First-principles data

Task: estimate the BEEF-vdW result for a Fe<sub>Ru</sub> center in Nb-Ru-Ni-Al compound NbRuNiAl (F-43m, no. 216) (on 1 of 8 sublattice sites).
Answer: density of states within about 0.4 eV of the Fermi level 0.936 states/eV per atom, spin polarisation near the Fermi level -0.41 %, net spin moment of the cell 1.197 μB and largest spin moment on one atom 1.282 μB

Q: What does r2SCAN-L give for a Nb<sub>Ta</sub> center in Ti-Ta-Co-Pt compound TiTaCo<sub>5</sub>Pt (Pmm2, no. 25) (on 1 of 4 sublattice sites)?
A: The density of states within about 0.4 eV of the Fermi level is 0.949 states/eV per atom.

Q: What does PBEsol+DMFT give for the tungsten chromium boride WCrB<sub>2</sub> (I4<sub>1</sub>md, no. 109)?
A: The largest lasting moment of a d shell in the paramagnet is 0.238 μB, the largest instantaneous moment of a d shell is 1.885 μB and the mass enhancement of the quasiparticles is 1.191.

Task: estimate the DFT (LDA) result for a V<sub>H</sub><sup>0</sup> center (site 2 of 3) in LiYB<sub>4</sub>H<sub>16</sub> (P-42m, no. 111) (44-atom supercell, elemental reference states) (remark: doubtful: it includes the strain energy of another functional's geometry).
Answer: formation energy 2.21 eV

Q: What does DFT-PBEsol give for a V<sub>Al</sub><sup>0</sup> center (site 3 of 4) in Ti-Nb-Al compound Ti<sub>2</sub>NbAl<sub>9</sub> (Immm, no. 71) (36-atom host supercell)?
A: The density of states within about 0.4 eV of the Fermi level is 0.475 states/eV per atom.

Task: estimate the r2SCAN+rVV10 result for Pt substituting for Ni in Ru2NiB2 (P4/mbm) (1 in 8).
Answer: substitution energy 0.96 eV

Task: estimate the DFT (LDA) result for BrCl (Cmcm, no. 63).
Answer: calculated widest gap near the Fermi level 1.573 eV and calculated gap between filled and empty levels 1.573 eV

Task: estimate the DFT-r2SCAN result for a Cu<sub>Zr</sub><sup>0</sup> center in Hf-Zr-Cu compound HfZr<sub>2</sub>Cu (P4/mmm, no. 123) (32-atom host supercell).
Answer: mean outward shift of the defect site's first shell of neighbours -0.093 Å and largest shift of a host atom 0.339 Å

Q: What does DFT-r2SCAN give for the (100) surface of CsHg2GaSe4 (I222) (13.3 Å film)?
A: The ionization energy is 5.51 eV.

Q: What does DFT-PBEsol give for RuBiO4 (P21/c) (remark: without LO-TO splitting)?
A: The highest zone-center phonon is 673 cm⁻¹.

Q: What does HSE12 give for the (010) surface of BaSiTe3 (P-1) (7.7 Å film)?
A: The electron affinity is 3.54 eV.

Q: What does DFT-r2SCAN give for a (001)-oriented surface of La-Zr compound LaZr<sub>8</sub> (I4/mmm, no. 139) (film thickness 9.0 Å)?
A: The surface energy is 1.36 J/m².

Q: What does mBEEF give for a (10-10)-oriented surface of Ca-Pt-In compound CaPt<sub>2</sub>In (P6<sub>3</sub>/mmc, no. 194) (film thickness 7.9 Å)?
A: The work function is 3.79 eV.

Q: What does PET-OMat-S+D3(BJ) (machine-learned potential) give for the Ti-Au-Al-Tl compound Ti<sub>4</sub>Au<sub>4</sub>AlTl<sub>3</sub> (P-43m, no. 215)?
A: The formation energy is -0.11 eV per atom.

Task: estimate the TPSS result for Mo substituting for Ge (5-fold site) in Ru2Ge3 (P-4c2) (4.17% Mo).
Answer: net spin moment of the cell 2 μB and largest spin moment on one atom 1.052 μB

Q: What does DFT-PBEsol give for a Hg<sub>Zn</sub> center (site 3 of 3) in Zn-Al compound Zn<sub>7</sub>Al (P-6m2, no. 187) (on 1 of 21 sublattice sites) (remark: doubtful: it relaxed to a cell whose proportions differ from the given one's by over 8%)?
A: The substitution energy is 0.23 eV.